Calculated properties

Formula  Space group  Case  Functional  Ionization energy [eV]
Cu3AuOS  R3m, No. 160  (11-20) slab, film thickness 13.1 Å  GGA-PBE  5.12